Within PET-OMAD-S (machine-learned potential), In substituting for Ge in Ta2V2GeSi (space group P4mm) (1 in 4) is found to have a substitution energy E_sub of 2.37 eV.